DFT results

## In<sub>3</sub>P<sub>2</sub>As (Pmn2<sub>1</sub>)
SCAN results
calculated minimum vertical band gap: 0.470 eV

## Pd2AgGa (P4/mmm)
DFT (r2SCAN) results
near-Fermi-level density of states (DOS, window half-width ≈ 0.4 eV): 0.283 states/eV per atom
maximum zone-centre vibrational frequency of the computational cell: 220.4 cm-1